First-principles data

We ran one-shot HSE06 on r2SCAN+rVV10 orbitals and geometries on a free-standing HfO2 slab (parent phase: monoclinic P21/c, orientation: (-111), cation layers: 6) (bare, doped with 1 Zr for Hf per 44 Å² cell, dopants in the second cation layer) (remark: not checked against measurements) and found that its solution energy (taking up monoclinic ZrO2 and giving off monoclinic HfO2) is 0.003 eV per Zr.